DFT (r2SCAN) run on Ti₆GeN (space group R3̄m, no. 166) finished: calculated density = 5.10 g/cc, energy above the lowest-energy combination of other phases = 84 meV atom⁻¹, cohesive energy = 5.31 eV atom⁻¹, density of states at the Fermi energy = 0.44 per eV per atom
DFT (r2SCAN) run on Al72PO72N23 (space group P3m1) finished: calculated density = 3.73 g/cc, energy above the lowest-energy combination of other phases = 82 meV atom⁻¹, cohesive energy = 6.17 eV atom⁻¹
hybrid DFT (HSE06) run on FeMg₇Cu₁₆O₃₂ (space group P1, no. 1) finished: calculated density = 4.58 g/cc, energy above the lowest-energy combination of other phases = 160 meV atom⁻¹
DFT (r2SCAN) run on Ta₅Si₃O (space group P6₃/mcm, no. 193) finished: calculated density = 12.96 g/cc, cohesive energy = 7.13 eV atom⁻¹, density of states at the Fermi energy = 0.366 per eV per atom
DFT (r2SCAN) run on stannite copper zinc germanium selenide (space group I4̄2m, no. 121) finished: calculated density = 5.54 g/cc, energy above the lowest-energy combination of other phases = 8 meV atom⁻¹, cohesive energy = 3.34 eV atom⁻¹; vs measured: density 5.52 g/cm³ (stannite, X-ray)
r2SCAN+rVV10 run on t-hafnium oxide finished: calculated density = 10.61 g/cc, energy above the lowest-energy combination of other phases = 41 meV atom⁻¹, cohesive energy = 7.95 eV atom⁻¹; vs measured: HfO2 (phase not stated): density 10.1 g/cm³, cohesive energy 7.815 eV per atom (heats of formation)
DFT (r2SCAN) run on Cu₂RhHf (space group I4/mmm, no. 139) finished: calculated density = 11.93 g/cc, energy above the lowest-energy combination of other phases = -5 meV atom⁻¹, cohesive energy = 5.38 eV atom⁻¹, density of states at the Fermi energy = 0.32 per eV per atom
r2SCAN+rVV10 run on CdIn4P4Se (space group R3m) finished: calculated density = 4.94 g/cc, energy above the lowest-energy combination of other phases = 11 meV atom⁻¹, cohesive energy = 3.30 eV atom⁻¹
DFT (r2SCAN) run on HfCoSi (space group Pnma) finished: calculated density = 10.28 g/cc, energy above the lowest-energy combination of other phases = -51 meV atom⁻¹, cohesive energy = 6.08 eV atom⁻¹, density of states at the Fermi energy = 0.40 per eV per atom
DFT (r2SCAN) run on Li3FeN2 (space group Ibam) finished: calculated density = 3.16 g/cc, energy above the lowest-energy combination of other phases = -75 meV atom⁻¹, cohesive energy = 3.73 eV atom⁻¹
DFT-PBEsol run on tetragonal tungsten disilicide (space group I4/mmm, no. 139) finished: calculated density = 9.94 g/cc, energy above the lowest-energy combination of other phases = -143 meV atom⁻¹, density of states at the Fermi energy = 0.07 per eV per atom; vs measured: density 9.87 g/cm³ (tetragonal, theoretical density)
r2SCAN+rVV10 run on Ga₄HgAs₄Se (space group R3m, no. 160) finished: calculated density = 6.05 g/cc, energy above the lowest-energy combination of other phases = 17 meV atom⁻¹, cohesive energy = 3.18 eV atom⁻¹
DFT (r2SCAN) run on TmTaC2 (space group R-3m) finished: calculated density = 12.20 g/cc, energy above the lowest-energy combination of other phases = -75 meV atom⁻¹, density of states at the Fermi energy = 0.13 per eV per atom
r2SCAN+rVV10 run on ordered Mg₀.₈Cd₀.₂Se (space group P3m1, no. 156) finished: calculated density = 3.78 g/cc, energy above the lowest-energy combination of other phases = 17 meV atom⁻¹, cohesive energy = 3.52 eV atom⁻¹
DFT-PBEsol run on ZrInAl (space group I41/amd) finished: calculated density = 6.62 g/cc, energy above the lowest-energy combination of other phases = 15 meV atom⁻¹, density of states at the Fermi energy = 0.29 per eV per atom
r2SCAN+rVV10 run on NbK₃S₄ (space group Pnma, no. 62) finished: calculated density = 2.45 g/cc, energy above the lowest-energy combination of other phases = -157 meV atom⁻¹, cohesive energy = 4.18 eV atom⁻¹
r2SCAN+rVV10 run on CuIn5Se8 (space group P-42m) finished: calculated density = 5.47 g/cc, energy above the lowest-energy combination of other phases = 0 meV atom⁻¹, cohesive energy = 3.41 eV atom⁻¹
DFT (r2SCAN) run on Hg₃TeSe₂ (space group Cc, no. 9) finished: calculated density = 7.81 g/cc, energy above the lowest-energy combination of other phases = 9 meV atom⁻¹, cohesive energy = 1.68 eV atom⁻¹, density of states at the Fermi energy = 0.01 per eV per atom
DFT (r2SCAN) run on CuLuS₂ (space group P3m1, no. 156) finished: calculated density = 6.49 g/cc, energy above the lowest-energy combination of other phases = -19 meV atom⁻¹, cohesive energy = 5.09 eV atom⁻¹
r2SCAN+rVV10 run on CrBi₁₄O₂₄ (space group P1, no. 1) finished: calculated density = 8.75 g/cc, energy above the lowest-energy combination of other phases = 2 meV atom⁻¹, cohesive energy = 4.19 eV atom⁻¹
DFT (r2SCAN) run on ScBi₃O₆ (space group R3̄, no. 148) finished: calculated density = 7.95 g/cc, energy above the lowest-energy combination of other phases = 59 meV atom⁻¹, cohesive energy = 4.66 eV atom⁻¹
DFT (r2SCAN) run on Mo₄GaSe₄S₄ (space group F4̄3m, no. 216) finished: calculated density = 5.76 g/cc, energy above the lowest-energy combination of other phases = -22 meV atom⁻¹, cohesive energy = 4.48 eV atom⁻¹
DFT (r2SCAN) run on C-type yttrium oxide, without spin polarization finished: calculated density = 5.02 g/cc, cohesive energy = 7.21 eV atom⁻¹; vs measured: Y2O3 (Ia-3): cohesive energy 6.92 eV per atom; Y2O3 (cubic, Mn2O3 type, Ia-3): density 5.01 g/cm³ (X-ray cell dimensions)
DFT (r2SCAN) run on HgAg₂SiSe₃S (space group P1, no. 1) finished: calculated density = 6.02 g/cc, energy above the lowest-energy combination of other phases = 23 meV atom⁻¹, cohesive energy = 3.02 eV atom⁻¹
r2SCAN+rVV10 run on GaHg₂AgTe₄ (space group I4̄2m, no. 121) finished: calculated density = 6.96 g/cc, energy above the lowest-energy combination of other phases = 2 meV atom⁻¹, cohesive energy = 2.42 eV atom⁻¹
DFT-PBEsol run on CdRh2O4 (space group Fd-3m) finished: calculated density = 7.56 g/cc, energy above the lowest-energy combination of other phases = 3 meV atom⁻¹
r2SCAN+U run on V₃CaO₇ (space group Pnma, no. 62) finished: calculated density = 3.53 g/cc, energy above the lowest-energy combination of other phases = 1 meV atom⁻¹
r2SCAN+rVV10 run on Cu₃RhMg₂ (space group R3̄m, no. 166) finished: calculated density = 6.62 g/cc, energy above the lowest-energy combination of other phases = 20 meV atom⁻¹, cohesive energy = 3.84 eV atom⁻¹, density of states at the Fermi energy = 0.41 per eV per atom
r2SCAN+rVV10 run on Ag₃PTe₄ (space group I4̄2m, no. 121), without spin polarization finished: calculated density = 5.97 g/cc, cohesive energy = 2.82 eV atom⁻¹
DFT-PBEsol run on Sn₂V (space group Fddd, no. 70) finished: calculated density = 8.13 g/cc, energy above the lowest-energy combination of other phases = -57 meV atom⁻¹, density of states at the Fermi energy = 0.71 per eV per atom
DFT (r2SCAN) run on Ni₁₂Pr₂Ge₇ (space group P6̄, no. 174) finished: calculated density = 8.51 g/cc, energy above the lowest-energy combination of other phases = 24 meV atom⁻¹, density of states at the Fermi energy = 0.48 per eV per atom
DFT (r2SCAN) run on Ga₂Ba₄NaB₈O₁₈Br₃ (space group P4₂nm, no. 102) finished: calculated density = 4.25 g/cc, energy above the lowest-energy combination of other phases = -14 meV atom⁻¹, cohesive energy = 6.01 eV atom⁻¹